Computed values

We ran r2SCAN on an O atom (neighbours Zn at 1.90 Å (which has 4 O), Zn at 1.91 Å (3 O), Zn at 1.94 Å (4 O), Zn at 2.07 Å (4 O); 3.23 Å from the defect) at an O vacancy holding two H (charge 0; as two H on metals; the missing O was bonded to 1 Ga and 3 Zn; nearest metals Ga at 1.8 Å, Zn at 2.0 Å, Zn at 2.7 Å, Zn at 2.8 Å and Zn at 3.1 Å) in amorphous Ga-Zn oxide (Ga:Zn = 1:5) (remark: such values missed their lab check; a learned potential made the glass) and found that its electric quadrupole coupling constant C_Q of the O-17 nucleus is -1.32 MHz and its EFG asymmetry parameter η is 0.52.
We ran r2SCAN on r2SCAN+rVV10 geometries on reacted MeSO3H (split into CH3O3S (with no bond to the surface) and H (on N)) on a-Si$_{2}$N$_{2}$O whose surface holds 1.7 NH$_{2}$, 3.4 OH and 3.4 NH per nm² (coverage 0.85 per nm²) (remark: one small patch, and a learned potential made the glass; the surface is metastable, as it has a lower form; other products may be lower) and found that its adsorption-induced vacuum level shift ΔE$_{vac}$ (relative to the surface without adsorbate) is 0.33 eV.
We ran rev-vdW-DF2 on HCHO* → HCO* + H*, Rh(111), 2.5 Me-amd nm⁻² precoverage (1.57 nm² cell, Me-amd: N,N'-dimethylacetamidinate) (remark: this method missed its lab check on clean surfaces' barriers) and found that its E$_{TS}$ − E$_{IS}$, with the adsorbed reactant as initial state is 0.11 eV and its reverse activation energy relative to the separately adsorbed products is 0.66 eV.
When a surface O atom (bonded to 3 La, and to Si of the adsorbate; 0.6 Å above the adsorbate-free surface's top heavy atom) beside intact adsorbed SiMe2(NMe2)2 on bare hexagonal La2O3(0001) (coverage 0.83 per nm²) is calculated with r2SCAN ΔSCF on r2SCAN+rVV10 geometries (remark: its lab check passed, but had no case like this; the substrate's O line converged slowly; a little less sure, as it converged slowly), the O 1s relative binding energy (substrate line set to zero) is 1.32 eV and the O 1s final-state shift vs. the substrate line is 0.64 eV.
We ran HISS on an O vacancy with added S near the HfO$_{2}$/Si(001) interface (0.3 Å into the amorphous HfO2 from interface 1, the upper (001) face of Si against HfO2) (remark: one site in one model; shallow levels aren't counted; includes a wider rearrangement of the stack) and found that its energetically favored charge state with E$_{F}$ at the VBM of silicon is 2 e and its equilibrium charge state at E$_{F}$ = E$_{C}$ in Si is 0.00 e.
When a free-standing Hf$_{0.5}$Zr$_{0.5}$O$_{2}$ slab (parent phase: monoclinic P21/c, orientation: (001), cation layers: 6) (Hf and Zr in alternate planes, 2×1 cell, bare, doped with 1 Ge for Hf per 53 Å² cell, dopants in the second cation layer at the face with the lower vacuum level before doping) is calculated with PBEsol on r2SCAN+rVV10 geometries (remark: the same calculation in r2SCAN+rVV10 missed its lab check), the E$_{seg}$(Ge) vs. slab center, negative means segregation is favored is -0.070 eV per Ge.
We ran r2SCAN on the H$_{\mathrm{i}}$–Mg$_{\mathrm{Ga}}$ center in gallium phosphide (GaP) (charge 0) (remark: such values missed their lab check, which had only other elements; one k-point can split like atoms by about 0.3 eV) and found that its P 2p E$_{B}$(defective) − E$_{B}$(pristine) in the initial-state picture for an atom 2.3 Å from the defect centre is 0.59 eV, its P 2p E$_{B}$(defective) − E$_{B}$(pristine) in the initial-state picture for an atom 2.5 Å from the defect centre is -0.54 eV, its initial-state E$_{B}$(defective) − E$_{B}$(pristine) for P 2p, averaged over 2 atoms 2.8 Å from the defect center is -0.59 eV, its initial-state E$_{B}$(defective) − E$_{B}$(pristine) for Ga 2p, averaged over 2 atoms 3.6 Å from the defect center is 0.07 eV, its Ga 2p E$_{B}$(defective) − E$_{B}$(pristine) in the initial-state picture for an atom 3.7 Å from the defect centre is 0.20 eV and its initial-state E$_{B}$(defective) − E$_{B}$(pristine) for Ga 2p, averaged over 2 atoms 3.8 Å from the defect center is -0.06 eV.
When Cd on Ga's site next to Cd on Ga's site in wurtzite GaN [P63mc] (charge -1, spin 1/2, about Cs symmetry, nucleus: Cd with 4 N at 2.15 to 2.19 Å, part of the defect, 2.19 Å from the atom with the most spin, the lower in isotropic coupling's size of 2 such) is calculated with DD-PBE0 on HSE06 geometries (remark: the isotropic part lacks core polarization), the ¹¹¹Cd isotropic hyperfine coupling constant is 237 MHz and the anisotropic ¹¹¹Cd hyperfine coupling constant b (A∥ = a + 2b) is -25.6 MHz.
When a C atom (in C2F3O2; bonded to 2 O and C) of the adsorbed product of the step OH* + CF3COOH → O2CCF3* + H2O on hydroxylated rutile SnO2(110), with 4.7 terminal OH and 4.7 bridging OH per nm² (coverage 0.78 per nm²) is calculated with r2SCAN ΔSCF on r2SCAN+rVV10 geometries (remark: its lab check passed, but had no case like this; the product may have lower forms; less sure, as electrons probably drifted into a level that the hole pulls down), the C 1s BE (vs. E$_{vac}$ of the adsorbate-free surface, one-point calibration to experiment) is 294.29 eV.
We ran LDA on hexagonal wurtzite Al$_{0.67}$Sc$_{0.33}$N with a cation-site Hf fraction of 8.33% and an anion-site C fraction of 8.33% (stress-free, one quasi-random Al28Sc16Hf4C4N44 cell) (remark: the same calculation in r2SCAN+rVV10 missed its lab check) and found that its ε$_{∞}$ perpendicular to c is 6.01 and its ion-clamped dielectric constant parallel to c is 6.60.
When an ordered monolayer of the amine C8H19N (R-NH2 → RNH2*, R = octyl) on bare MgO(100) (3.25 molecules per nm², 2 per cell) is calculated with rev-vdW-DF2, the total number of gauche linkages in the tails is 0 per cell, the mean number of adsorbate–substrate bonds is 1 per molecule and the mean molecule–substrate nitrogen–magnesium bond distance is 2.29 Å.
We ran r2SCAN+rVV10 on a 2-atom Zn cluster on bare TaC(100) (lowest flat-lying form) and found that its shortest Zn-Zn distance in the cluster is 2.46 Å, its shortest interatomic distance to C in the surface is 2.08 Å, its sum of the Bader charges of the cluster atoms is 0.06 e, its cluster net spin magnetic moment from Hirshfeld analysis is 0.0 μB and its adhesion energy of the cluster to the support, without cluster relaxation energy (positive = attractive) is 2.13 eV.
We ran r2SCAN on O migration by the interstitial mechanism in NiSi [Pnma] (at the highest saddle for diffusion along [010], O next to 2 Si and 2 Ni) and found that its Bader charge on O is -1.64 e and its oxygen atomic volume V from Bader partitioning is 9.8 Å3.
We ran PBEsol on a single Ti adatom on W(110) under 1.5% of biaxial tension (remark: not checked against measurements) and found that its minimum activation energy for surface diffusion by hopping is 0.491 eV.
We ran HSE06 on an interstitial O defect in the near-interface region of a SiO$_{2}$/4H-SiC(11$\bar{2}$0) stack (1.7 Å into the 4H-SiC from interface 2, bonded to 3 Si at charge +2, bonded to 1 C + 1 Si at charge -2) (remark: one site in one model; includes a wider rearrangement of the stack; the defect moves or rebonds away from this site; not converged with the cell's size; this method missed its lab check) and found that its effective correlation energy U for defect charge q = +1 is -1.27 eV.
We ran HSE06-D3(BJ)//r2SCAN+rVV10 with a ωB97M-V cluster correction on the etch step (*Si)SiCl3 + Br(g) → *Si• + SiBrCl3(g) (Br• breaking the last Si-Si back bond; once the site has reacted with 2 Cl2) on (2×1)-reconstructed Si(100) carrying one Cl on every dimer atom (1.18 nm² cell) (remark: r2SCAN+rVV10 missed its lab check on barriers; a lower path may exist; includes the strain of a crowded layer; semilocal DFT tends to lower or remove radicals' barriers; without the halogen atom's spin-orbit coupling) and found that its ΔE$_{TS}$ (relative to the separated reactants) is 0.59 eV.